DFT results

TiTa4C4 (I4/m)
functional: PBEsol+DMFT
remark: doubtful: differences from other cells or methods may come from unequal k-meshes, smearings or other settings
largest instantaneous moment of a d shell: 1.553 μB
mass enhancement of the quasiparticles: 1.085

MgScTiS4 (magnesium scandium titanium sulfide) (Imma), neutral Mg vacancy (V_Mg), 28-atom host supercell
functional: PBEsol+DMFT
remark: doubtful: differences from other cells or methods may come from unequal k-meshes, smearings or other settings
largest instantaneous moment of a d shell: 1.478 μB

intermetallic Pd9NiSn2 (P4/mmm), Pd-site Cd (Cd_Pd) (site 2 of 4), 11.1% Cd-doped
functional: PBEsol+DMFT
largest instantaneous moment of a d shell: 1.050 μB

NbSn3S8 (niobium tin sulfide) (P3m1), S-site Sb (Sb_S) (site 3 of 8), 1 out of 24
functional: PBEsol+DMFT
largest instantaneous moment of a d shell: 1.693 μB